Simulation summary

Calculations on the etch step (*O)2(*S)SiF + HF(g) + HF(g) → (*O)(*S)SiF2 + *OH + HF(g) (HF breaking the Si-O back bond, with a second HF as the proton's relay; S in place of one of the site's O neighbours) on α-cristobalite SiO2(101) with 4.9 single silanols per nm² (1.63 nm² cell) with ωB97M-V//r2SCAN+rVV10 with a CCSD(T) cluster correction (remark: not checked against measurements) yield a total adsorption energy of both molecules before reaction, negative if bound of -1.16 eV, an E_rxn, isolated reactants to isolated products of 0.21 eV and an energy of the adsorbed products relative to the separated reactants, before desorption of -0.34 eV.
Calculations on the etch step (*Si)3Si(CH3) + HF(g) + HF(g) → (*Si)2SiF(CH3) + *SiH + HF(g) (HF breaking the Si-Si back bond, with a second HF as the proton's relay) on CH3-passivated Si(111) with one CH3 per outermost Si atom (1.15 nm² cell) with HSE06-D3(BJ)//r2SCAN+rVV10 with a CCSD(T) cluster correction (remark: not checked against measurements) yield a total adsorption energy of the two co-adsorbed reactants (negative for exothermic adsorption) of -0.41 eV, an E(separated products) − E(separated reactants) of 0.23 eV and a reaction energy ΔEr (free reactants to adsorbed products, desorption excluded) of -0.02 eV.